With r2SCAN+rVV10, we obtain for a (001) slab of TiNb (space group P4/nmm) (t_film = 19.3 Å) a density of electronic states g(E) within roughly 0.2 eV on either side of the Fermi level of 1.444 states/eV per atom. Calculations on W₅Ag₂ (space group C2/m) with HISS yield a density of electronic states g(E) within roughly 0.2 eV on either side of the Fermi level of 0.370 states/eV per atom.